Simulation summary

The reaction O-H* + O-La(OH)2* → (O)2La(OH)* + H2O (condensation; following O-H* + LaCp3 → O-La(C5H5)2* + CpH and then O-La(C5H5)2* + H2O → O-La(C5H5)(OH)* + CpH and then O-La(C5H5)(OH)* + H2O → O-La(OH)2* + CpH; the grafted La is bonded to two O and three OH of the surface) on a-SiO2 at a surface coverage of 4.1 OH/nm² (cell area 1.45 nm²) was studied in r2SCAN+rVV10 (remark: one patch of a glass that a learned potential made; the initial surface has a lower form), where its highest occupied level of the slab (before the step, relative to vacuum) equals -7.19 eV and its lowest unoccupied level of the slab (before the step, relative to vacuum) equals -1.73 eV.
Within RPBE//rev-vdW-DF2, the reaction Al(CH3CH(CH2)CH3)2(Cp)* → Al(CH3CH(CH2)CH3)2* + (Cp)* on Al/Cu-terminated θ-CuAl2(101) (remark: this method puts whole depositions too far uphill) is found to have a reaction energy (each species adsorbed separately) of -0.25 eV.
the ligand exchange Pt(acac)2 + SiCl4 → Pt(acac)Cl + SiCl3OC(CH3)(CHC(CH3)(O)) in the gas phase (acac: acetylacetonate) was studied in PBE0-D3(BJ)//ωB97X-D3(BJ) (remark: not checked against measurements), where its transition-state enthalpy at 298 K (relative to the separated reactants, singlet path, step 2 of 2) equals 71.4 kJ/mol.
Within HSE06, a tungsten–scandium defect pair (W_Hf–Sc_Hf) in monoclinic HfO2 (charge 0, spin 1/2, about C1 symmetry, nucleus: O with 1 W at 1.92 Å and 2 Hf at 2.15 to 2.18 Å, 1.92 Å from the atom with the most spin) is found to have a principal ¹⁷O hyperfine value (smallest in size) of 6.57 MHz, a principal ¹⁷O hyperfine value (middle in size) of -7.98 MHz, a principal ¹⁷O hyperfine value (largest in size) of 12.0 MHz and a core-polarization part of the isotropic ¹⁷O hyperfine coupling of 0.76 MHz.
Within RPBE on r2SCAN geometries, dissolved Cr in Ti5Si3 (P63/mcm, #193) (chemical potentials bounded by the elemental phases or spontaneous vacancy formation, competing compounds not considered) (remark: not checked against measurements; this route is in doubt) is found to have an equilibrium activation energy of diffusion as an interstitial, from its most stable site (Ti-rich) of 2.10 eV and an equilibrium activation energy of diffusion as an interstitial, from its most stable site (Si-rich) of 3.30 eV.
Within PBEsol + non-self-consistent spin-orbit coupling on rescaled r2SCAN geometries, Re (P63/mmc, #194) (remark: not checked against measurements) is found to have a bulk ballistic conductance per area at 300 K (along [11-2-3]) of 0.987 ×10¹⁵ S/m².
a short-circuited Ru(0001)/HfO2(001)/Ru(0001) capacitor with a polar Pca2_1 film (8 cation planes thick, hcp Ru strained to fit the film, abrupt single-domain model, polarization counted from cubic fluorite, polarized from bottom to top, with one O moved from the film's outermost layer into the electrode at the bottom interface, one per 79 Å², neutral cell) was studied in PBEsol on r2SCAN+rVV10 geometries (remark: the same calculation in r2SCAN+rVV10 missed its lab check; the electrode is strained by up to 6.4%; the moved atom left the layer that it was put in), where its energy to move that O into the electrode equals 3.42 eV.
Within DD-PBE0 on r2SCAN+rVV10 geometries, SrHfO3 perovskite with 2 Nd on Sr sites and 1 strontium vacancy per 8 f.u. (min-energy config. found, stress = 0, SG Pm) (remark: not checked against measurements; 4f levels left out) is found to have a calculated band gap of 6.40 eV.
Within r2SCAN on HSE06 geometries, Ge on Zr's site next to Si on Zr's site in monoclinic ZrO2 (P21/c) (charge +1, spin 1/2, about C1 symmetry, nucleus: Zr with 7 O at 2.00 to 2.44 Å, 2.12 Å from the atom with the most spin) (remark: the isotropic part is numerically unsure by about 3 MHz; the isotropic part lacks core polarization; in a test radical the isotropic part was over 25% off the all-electron value) is found to have an isotropic ⁹¹Zr hyperfine coupling a of 10.8 MHz.
Within r2SCAN on PBEsol geometries, structurally amorphous Ru54Al36O10 (melt-and-quench method) (remark: its elements have begun to separate, so it may depend on the cell's size; a learned potential made the glass) is found to have a density of states at the Fermi level of 0.63 states/(eV atom).
Within HSE06, a Ge dangling bond (backed by three O) with Al in place of the Ge near the interface of GeO2 on Ge(001) (at a depth of 3.6 Å in amorphous GeO2 from interface 2) (remark: one site in one model; shallow levels aren't counted; includes a wider rearrangement of the stack) is found to have a stable charge across the gap of Ge of 0.00 e.
Within TASK on r2SCAN geometries, Zn2SnO4 (P4122) with 12.5% of the Sn sites occupied by Mo (1.5×10²¹ cm⁻³) (periodic dopants in the neutral charge state, lattice vectors of the r2SCAN-relaxed undoped host, spin-orbit effects omitted) (remark: not checked against measurements) is found to have a calculated mean energy of the second-lowest majority-spin Mo d level in the gap (above the valence band edge) of 2.78 eV, a calculated bottom of the second-lowest majority-spin Mo d level in the gap (above the valence band edge) of 2.75 eV, a calculated top of the second-lowest majority-spin Mo d level in the gap (above the valence band edge) of 2.80 eV, a filling of the second-lowest majority-spin Mo d level in the gap of 0.0 % and a share on Mo of the second-lowest majority-spin Mo d level in the gap of 76 %.
Li on Ga's site next to a vacancy of O in beta-Ga2O3 (C2/m) (on the O site with 3 Ga neighbours at a mean 1.91 Å and the Ga site with 6 O neighbours at a mean 2.00 Å, net spin 1 μB at charge -1 and 0 μB at charge -2, in a metastable form at charge -2) was studied in DD-r2SCAN (remark: one charge is never the lowest (negative U); one vibration describes it poorly; such values missed their lab check), where its Huang Rhys factor (charge -1, from the geometry of charge -2) equals 71, its effective phonon energy (charge -1, along the -1/-2 configuration coordinate) equals 26 meV, its Huang Rhys factor (charge -2, from the geometry of charge -1) equals 51 and its effective phonon energy (charge -2, along the -1/-2 configuration coordinate) equals 23 meV.
Within PBE0-D3(BJ)/SMD//B3LYP-D4 with no outer waters and a literature proton hydration energy, the loss of H⁺ from [Mn(CH2N5)(H2O)5]⁺ to give [Mn(CH2N5)(OH)(H2O)4] in water (ligand, in any protonation state: 5-aminotetrazolate) (remark: the same calculation in ωB97M-V/SMD missed its lab check; the method's mean absolute error on like measurements is 4.1 log units) is found to have a pKa at 25 °C of 14.4.
Within HSE06 on r2SCAN geometries, an O atom (bonded to 3 Ga and 1 Zn; to 3 Ga without the defect; 2.82 Å from the defect) at interstitial H (charge -1; as H on metal; nearest metals Zn at 1.6 Å, Zn at 2.2 Å, Zn at 2.4 Å, Zn at 2.8 Å and Ga at 2.8 Å) in amorphous Ga-Zn oxide (Ga:Zn = 1:1) (remark: such values missed their lab check; a learned potential made the glass; usually not the lowest form at this charge; includes a lasting rearrangement of the glass) is found to have a quadrupole coupling C_Q of ¹⁷O of 3.08 MHz.
A rhodium dopant on a zinc site (Rh_Zn) in MgZnO2 (Pmc21, #26) (ordered phase of the alloy) was studied in r2SCAN with HSE06 band edges (remark: a charge may not be stable), where its highest stable charge equals 3 e.
Within transition-state theory with Eckart tunneling on PBE0-D3(BJ)//ωB97X-D3(BJ), the gas-phase reaction Sn(CH3)(OH)3 + H2O → Sn(OH)4 + CH4 (remark: the same calculation in ωB97M-V missed its lab check on rates) is found to have a log10 of the rate constant in cm³ molecule⁻¹ s⁻¹ (100 °C, high-pressure limit) of -31.0, a log10 of the rate constant in cm³ molecule⁻¹ s⁻¹ (200 °C, high-pressure limit) of -27.5, a log10 of the rate constant in cm³ molecule⁻¹ s⁻¹ (300 °C, high-pressure limit) of -25.2 and a log10 of the rate constant in cm³ molecule⁻¹ s⁻¹ (400 °C, high-pressure limit) of -23.5.
Within transition-state theory on r2SCAN+rVV10, the reaction H2Se(g) → SeH* + H* (dissociative adsorption; SeH goes to the In atom and H to the P atom) at two bonded surface atoms (bare In and bare P) on clean InP (110) (1.47 nm² supercell) (remark: this method missed its lab check on barriers) is found to have a log10 of the rate of crossing the barrier in s⁻¹ (from the gas at 1 Torr, per free site, 400 °C) of 4.2, a log10 of the rate of crossing the barrier in s⁻¹ (from the gas at 1 Torr, per free site, 550 °C) of 4.0, a log10 of the rate of crossing the barrier in s⁻¹ (from the gas at 1 Torr, per free site, 700 °C) of 3.8, a log10 of the rate constant of crossing the barrier in s⁻¹ (from the adsorbed state, 400 °C) of 8.4, a log10 of the rate constant of crossing the barrier in s⁻¹ (from the adsorbed state, 550 °C) of 9.3 and a log10 of the rate constant of crossing the barrier in s⁻¹ (from the adsorbed state, 700 °C) of 9.9.
The band of the Al-C stretch of CH3 bonded to Al (mixed with the rock of CH3 bonded to Al; one mode per cell) at the reacting site before the step Cl* + AlMe2* → AlMe2Cl (earlier: AlMe2Cl monomer dissociates at its bond to Cl) on bare Rh(111) (1.0 nm² cell) was studied in rev-vdW-DF2 (remark: such values missed their lab check in r2SCAN+rVV10), where its harmonic wavenumber equals 668 cm-1.
near-surface S diffusion into the Si-terminated PtSi(011) slab (b < a < c, 1.3 × 10¹⁴ cm⁻² S, initial state the most stable surface site, final state the most stable site up to 2.37 Å deep) was studied in RPBE + harmonic transition-state theory on rescaled rev-vdW-DF2 geometries and vibrations (remark: not checked against measurements; the saddle leads to a state with a displaced host atom), where its log10 of the rate constant in s⁻¹ (200 °C) equals -31.1, its log10 of the rate constant in s⁻¹ (300 °C) equals -23.6 and its log10 of the rate constant in s⁻¹ (400 °C) equals -18.3.
Within HSE06 on r2SCAN geometries, an O atom (bonded to 3 Ga; 3.63 Å from the defect) at an O vacancy holding one H (charge +1; as H on metal; the missing O was bonded to 3 Ga; nearest metals Ga at 1.8 Å, Ga at 2.1 Å, Ga at 2.9 Å, Ga at 3.1 Å and Ga at 3.7 Å) in amorphous Ga-Zn-O with Ga:Zn = 5:1 (remark: such values missed their lab check; a learned potential made the glass; includes a lasting rearrangement of the glass) is found to have a quadrupole coupling C_Q of ¹⁷O of 5.10 MHz.
A C atom (bonded to 2 H and 2 C; one of 2 alike) of intact adsorbed BuNH2 on bare Co(0001) (coverage 1.19 per nm²) was studied in r2SCAN ΔSCF on r2SCAN+rVV10 geometries (remark: not checked against measurements), where its initial-state part of the C 1s shift (relative to C bonded to 2 H and 2 C in gaseous BuNH2, a mean over 2 such atoms, after adding the adsorbate-free surface's work function) equals 1.36 eV.
Within r2SCAN+rVV10, a 6-atom Pd nanocluster on β-Si3N4(10-10) whose surface holds 4.5 NH2 and 4.5 NH per nm² (most favorable adsorption geometry found, cluster unreacted with the surface) (remark: this method missed its lab check; an atom lies within the surface; this method wrongly makes the bulk metal magnetic) is found to have an energy per atom relative to the bulk metal of 1.60 eV.
An oxygen–magnesium defect pair (O_C–Mg_C) in cubic diamond (C) (charge +1, spin 3/2, about Cs symmetry, nucleus: O with 2 C at 1.42 Å and 1 Mg at 1.72 Å, part of the defect, 2.09 Å from the atom with the most spin) was studied in r2SCAN on HSE06 geometries (remark: the ground state is unsure), where its quadrupole coupling eQVzz/h of ¹⁷O equals -12.4 MHz and its net spin on the atom (in its Voronoi cell) equals 0.100 electrons.